DFT results

Zn₄AlGaO₇ in P6₃/mmc
functional: DFT (PBEsol)
compression modulus: 169 GPa

CsUF6 in R-3
functional: SOGGA
compression modulus: 11 GPa

K₂NaBi in P6₃/mmc
functional: HSE06 hybrid DFT
compression modulus: 14 GPa

La₃NiAl₃Ge₂ in P6̄2m
functional: MACE-MPA-0 (machine-learned potential)
compression modulus: 68 GPa

Ag7Ga3 in C2/m
functional: DFT (PBEsol)
compression modulus: 106 GPa

Pd₃P₂O₈ in P1̄
functional: MACE-MPA-0 (machine-learned potential)
compression modulus: 43 GPa

ScRuC₂ in P4/nmm
functional: PET-OMat-S (machine-learned potential)
compression modulus: 200 GPa

RbRhS₂ in R3m, cell parameters taken from CsRhS₂
functional: DFT (PBEsol)
compression modulus: 54 GPa

Pd₂Ni in I4/mmm, ferromagnetically ordered
functional: DFT (PBEsol)
compression modulus: 207 GPa

La4GeAsTe2 in P2/m
functional: DFT (PBEsol)
compression modulus: 63 GPa

RuAgCo₂Al₄ in I4/mmm
functional: r2SCAN meta-GGA
compression modulus: 180 GPa

Ca3Ag2Ga in P4/mmm
functional: r2SCAN meta-GGA
compression modulus: 41 GPa

Cd₃Dy in Fm3̄m
functional: MACE-MPA-0 (machine-learned potential)
remark: not the ground state
compression modulus: 60 GPa

CoAg₃Sn₄ in P3̄m1
functional: DFT (PBEsol)
compression modulus: 88 GPa

Cr₃Pd in Pm3̄n
functional: DFT (PBEsol)
compression modulus: 259 GPa

KVBr₆ in F4̄3m
functional: DFT (PBEsol)
compression modulus: 11 GPa

Y3Ru2Al in P4/mmm, on the lattice of Y3Ru2In
functional: DFT (PBEsol)
compression modulus: 80 GPa

ScCu₂Zn in Fm3̄m
functional: r2SCAN meta-GGA
compression modulus: 111 GPa

Mn₂Ti₂CSi₂ in I4/mmm
functional: HSE06 hybrid DFT
remark: doubtful
compression modulus: 126 GPa

PdGe₂ in Cmce
functional: DFT (PBEsol)
compression modulus: 120 GPa

KTaO3 in Pm-3m
functional: HSE06 hybrid DFT
compression modulus: 212 GPa
lab value: bulk modulus = 230 GPa

ordered Zr₁.₅Ti₀.₅CSn in P3m1
functional: PET-MAD-S 1.6 (machine-learned potential)
compression modulus: 112 GPa

MgSn₂Bi₂ in R3̄m
functional: AM05
compression modulus: 43 GPa

NaBiTi₂O₆ in C2/m
functional: HISS
compression modulus: 79 GPa